DFT results

| compound | space group | functional | remark | shear modulus (VRH average) [GPa] | Hill Young's modulus EH [GPa] | elastic stiffness coefficient c11 [GPa] | elastic stiffness coefficient c12 [GPa] | elastic stiffness coefficient c13 [GPa] |
|---|---|---|---|---|---|---|---|---|
| KYbSe₂ | P6₃/mmc | r2SCAN | 4f levels left out | 26.87 | 66.47 | 84.19 | 26.29 | 21.55 |